With r2SCAN+rVV10, we obtain for a surface Si atom (bonded to 4 Ni and Si, and to Ru of the adsorbate; 0.2 Å above the adsorbate-free surface's top heavy atom; one of 2 alike) beside intact adsorbed RuCp2 on clean (010)-oriented NiSi surface (Pnma convention, b shorter than a and c) (coverage 0.89 × 10¹⁴ cm⁻²) (remark: the thin slab distorts; the surface is metastable, as it has a lower form; partly dissociated, with a bond stretched by over 18%) a minimum Si–Ni bond length of 2.27 angstrom, a distance from Si to its farthest bonded Ni neighbor of 2.46 angstrom, a Si–Si bond length of 2.57 angstrom and a distance from surface Si to the bonded Ru atom of the adsorbate of 2.43 angstrom.